When Gd₂RhGa₄Ge₂ [I4/mmm, #139] is calculated with r2SCAN, the states at the Fermi level is 0.28 per eV per atom.
We ran r2SCAN on Zr₅Ga₃ [P6₃/mcm, #193] and found that its states at the Fermi level is 0.63 per eV per atom.
When MgMnInS₄ [Imma, #74] is calculated with r2SCAN, the states at the Fermi level is 0.17 per eV per atom.
When Sr2Mg5Ga3 [P-4m2] is calculated with r2SCAN, the states at the Fermi level is 0.41 per eV per atom.